Pd6Ge2Te [Pnma] / r²SCAN+rVV10 / calculated band gap: 0.00 eV
Sr2Al8C7 [R-3m] / HSE06 hybrid DFT / calculated band gap: 1.21 eV